Ti at the Hf position neighboring Si at the Hf position (Ti_Hf–Si_Hf) in polar orthorhombic HfO2 (#29) (charge -3, spin 3/2, about C1 symmetry, nucleus: Hf with 7 O at 2.09 to 2.19 Å, 3.91 Å from the atom with the most spin) was studied in PBEsol on HSE06 geometries (remark: a state with opposed spins is lower; the ground state is unsure; the electron may be partly the host's own), where its ∫(ρ↑ − ρ↓) dV over the atom's Voronoi cell equals 0.014 electrons.
Within DFT-HSE06, Fe at the Al position (Fe_Al) in w-AlN (charge -1, spin 2, about Cs symmetry, nucleus: Fe with 4 N at 2.02 to 2.08 Å, part of the defect and with the most spin) is found to have a ∫(ρ↑ − ρ↓) dV over the atom's Voronoi cell of 3.621 electrons, a local s-channel spin population (PAW-sphere projection) of 0.022 electrons, a p contribution to the site's PAW-sphere spin magnetisation of 0.065 electrons and an atomic d spin population ρd (PAW sphere) of 3.427 electrons.
Cl at the C position neighboring B at the C position (Cl_C–B_C) in 4H-SiC (4H polytype, charge -1, spin 1/2, on the hexagonal site of C and the quasi-cubic site of C, about C1 symmetry, nucleus: Si with 4 C at 1.89 to 1.90 Å and 1 Si at 2.64 Å, 2.64 Å from the atom with the most spin) was studied in DFT-HSE06, where its ∫(ρ↑ − ρ↓) dV over the atom's Voronoi cell equals 0.059 electrons, its local s-channel spin population (PAW-sphere projection) equals 0.001 electrons, its p contribution to the site's PAW-sphere spin magnetisation equals 0.002 electrons and its atomic d spin population ρd (PAW sphere) equals 0.015 electrons.
Within r2SCAN on HSE06 geometries, Cr at an interstitial site neighboring a substitutional Ga dopant (Cr_i–Ga_Si) in diamond cubic Si (charge +1, spin 2, about Cs symmetry, nucleus: Si with 3 Si at 2.34 to 2.39 Å, 1 Ga at 2.45 Å and 1 Cr at 2.76 Å, 2.76 Å from the atom with the most spin) is found to have a ∫(ρ↑ − ρ↓) dV over the atom's Voronoi cell of 0.065 electrons.